Computed values

Mg3ZnIn4As4Se4 (R3m); SOGGA; ZnInAsSe–MgInAsSe mixing energy (R3m endmembers as reference) 2.127 meV per atom